First-principles data

Compound	Symmetry	System	Method	Density of states within about 0.2 eV of the Fermi level [states/eV per atom]
AuCu2Sn3	R-3	(11-20) surface, 10.9 Å film	optB88-vdW	0.404